Calculated properties

At the PET-OMAD-S (machine-learned potential) level, Zn7MgO8 (space group R3m) (-1.5% biaxial (10-10) strain at constant perpendicular cell length) shows a total energy per atom referenced to zero strain of 5.245 meV/atom and a mean in-plane stress (negative in compression) of -4.911 GPa. According to rigid-ion Morse (force field), SnTiBa2O6 (space group P4/mmm) (ε_biax = -1% in the (001) plane) has a total energy per atom referenced to zero strain of 2.265 meV/atom and a mean in-plane stress (negative in compression) of -2.757 GPa. At the SevenNet-l3i5 (machine-learned potential) level, VZr3N4 (space group Pm-3m) (ε_biax = -0.5% in the (001) plane) shows a total energy per atom referenced to zero strain of 1.033 meV/atom and a mean in-plane stress (negative in compression) of -2.858 GPa. According to PET-MAD-S 1.6 (machine-learned potential), rhombohedral KAsF6 (space group R-3) (-1.5% uniaxial strain along [11-20]) has a total energy per atom referenced to zero strain of 0.316 meV/atom and a uniaxial tensile stress (negative in compression) of -0.529 GPa. According to PET-MAD-S 1.6 (machine-learned potential), tetragonal lead titanium oxide (space group P4mm) (ε_biax = -0.5% in the (001) plane) (remark: doubtful: it relaxed to a cell whose proportions differ from the given one's by over 8%) has a total energy per atom referenced to zero strain of 0.249 meV/atom and a mean in-plane stress (negative in compression) of -0.551 GPa. At the SevenNet-l3i5+D3(BJ) (machine-learned potential) level, MnFe2Al (space group R-3m) (+2% biaxial strain in the (11-20) plane, other dimensions held) shows a total energy per atom referenced to zero strain of 12.18 meV/atom and a mean in-plane stress (negative in compression) of 8.303 GPa. At the PET-OMat-S+D3(BJ) (machine-learned potential) level, orthorhombic TiLa2O5 (uniaxial [100] strain of +0.8%) shows a total energy per atom referenced to zero strain of 0.345 meV/atom and a uniaxial tensile stress (negative in compression) of 0.893 GPa. At the PBEsol level, Ti3SrBa2O9 (space group P4/mmm) (uniaxial [100] strain of -1.5%) shows a total energy per atom referenced to zero strain of 2.596 meV/atom and a uniaxial tensile stress (negative in compression) of -4.382 GPa. At the optB88-vdW level, ZrPtS4 (space group C2/m) (-0.75% biaxial strain in the (100) plane) shows a total energy per atom referenced to zero strain of 1.054 meV/atom and a mean in-plane stress (negative in compression) of -1.083 GPa. According to LDA, ScGe2SbTe5 (space group P3m1) (uniaxial [1-100] strain of +1.6%) has a total energy per atom referenced to zero strain of 1.546 meV/atom and a uniaxial tensile stress (negative in compression) of 1.083 GPa. According to r²SCAN, Ca2OsH6 (space group Fm-3m) (+2% biaxial strain in the (110) plane, other dimensions held) has a total energy per atom referenced to zero strain of 3.489 meV/atom and a mean in-plane stress (negative in compression) of 2.832 GPa. According to Stillinger-Weber (force field), wurtzite ZnTe (space group P63mc) (+0.5% biaxial strain in the (0001) plane) has a total energy per atom referenced to zero strain of 0.379 meV/atom and a mean in-plane stress (negative in compression) of 0.431 GPa.